Calculated properties

A complex of Se on a lattice site and F at an interstitial site in silicon (in the q = +1 charge state) was studied in r²SCAN (remark: such values missed their lab check; one k-point can split like atoms by about 0.3 eV; the frozen core may make Si's shifts 10 to 20% too large), where its Si 2p binding-energy shift from the defect-free crystal in the initial-state approximation (average of 2 atoms 2.5 Å from the defect center) equals 0.95 eV, its Si 2p EB(defective) − EB(pristine) in the initial-state picture for an atom 2.6 Å from the defect centre equals 0.95 eV, its Si 2p EB(defective) − EB(pristine) in the initial-state picture for an atom 2.9 Å from the defect centre equals 0.83 eV, its Si 2p binding-energy shift from the defect-free crystal in the initial-state approximation (average of 2 atoms 3.8 Å from the defect center) equals 0.40 eV, its Si 2p binding-energy shift from the defect-free crystal in the initial-state approximation (average of 2 atoms 3.9 Å from the defect center) equals 0.41 eV and its silicon 2p initial-state chemical shift in binding energy, referenced to the perfect lattice and averaged over the 3 atoms in the lower-valued of 2 distinct sets lying 4.0 Å from the centre of the defect equals 0.11 eV.
Ge on Si's site next to interstitial H in 4H-SiC (P63mc) (4H polytype, charge +1, on the Si site with 4 C at 1.89 to 1.90 Å) was studied in r²SCAN (remark: such values missed their lab check; the frozen core may make Si's shifts 10 to 20% too large), where its Si 2p EB(defective) − EB(pristine) in the initial-state picture for an atom 2.1 Å from the defect centre equals 0.99 eV, its Si 2p binding-energy shift from the defect-free crystal in the initial-state approximation (average of 2 atoms 2.2 Å from the defect center) equals 0.63 eV, its Si 2p binding-energy shift from the defect-free crystal in the initial-state approximation (average of 2 atoms 3.9 Å from the defect center) equals 0.41 eV, its Si 2p EB(defective) − EB(pristine) in the initial-state picture for an atom 4.0 Å from the defect centre equals 0.36 eV and its Si 2p EB(defective) − EB(pristine) in the initial-state picture for an atom 4.4 Å from the defect centre equals 0.32 eV.
A Te dopant on an O site in α-quartz silica (P3221) (in the q = 0 charge state) was studied in r²SCAN (remark: such values missed their lab check; the frozen core may make Si's shifts 10 to 20% too large), where its silicon 2p initial-state core-level shift (CLS) in binding energy with respect to the pristine crystal, for the one atom with the lower value among 2 inequivalent types 2.4 Å from the center of the defect equals -0.19 eV, its initial-state ΔEB(Si 2p) w.r.t. perfect crystal (one atom at r = 2.4 Å from defect center, higher-valued of 2 site types at this r) equals -0.06 eV, its Si 2p EB(defective) − EB(pristine) in the initial-state picture for an atom 3.3 Å from the defect centre equals 0.12 eV and its Si 2p EB(defective) − EB(pristine) in the initial-state picture for an atom 3.6 Å from the defect centre equals 0.06 eV.